DFT results

| crystal | space group | theory | remark | theoretical least direct gap [eV] |
|---|---|---|---|---|
| monoclinic LiNdO₂ | P2₁/c | hybrid DFT (HSE06) | 4f levels left out | 5.39 |